Within DD-r²SCANH with spin-orbit coupling, RbScSiO4 (I-4, tetragonal) is found to have a minimum direct energy gap less the fundamental gap with the dielectric-dependent hybrid DD-r²SCANH of 0.00 eV.
Rb2LiScCl6 (Fm-3m, cubic) was studied in r2SCAN meta-GGA, where its heat of formation equals -2.36 eV atom⁻¹.
Within r2SCAN meta-GGA, Y2MgNi3Sb3 (P3m1, trigonal) is found to have a heat of formation of -0.77 eV atom⁻¹.
KIrCl4F2 (C2/c, monoclinic) was studied in r2SCAN meta-GGA, where its energy gain of the FM state over the most stable alternative spin configuration equals -8 meV per magnetic atom.
CsPO3 (Pbcm, orthorhombic) was studied in r²SCAN+rVV10, where its magnetization M equals 0.00 μB per atom.
Within r2SCAN meta-GGA, Sm2Mg3Os (P4/mmm, tetragonal) is found to have a cell volume per atom of 24.6 A^3/atom.
Lu5IrTl4 (P4/mcc, tetragonal) was studied in a learned potential, which relaxed it where DFT didn't, where its volume of the structure optimised with an ML potential alone equals 24.99 A^3/atom, its energy of formation from structural optimisation using only a machine-learning force field equals -0.469 eV atom⁻¹ and its energy above hull after MLIP-only relaxation equals 66 meV atom⁻¹.
K2RuBr6 (P21/c) was studied in r2SCAN meta-GGA, where its current spin polarization along the optimal direction equals 0.0 %, its maximum altermagnetic splitting ΔE_max equals 0.00 eV, its avg. altermagnetic splitting ΔE_avg equals 0.000 eV and its energy of the lowest non-altermagnetic order relative to the lowest altermagnetic order equals -2.8 meV per magnetic atom.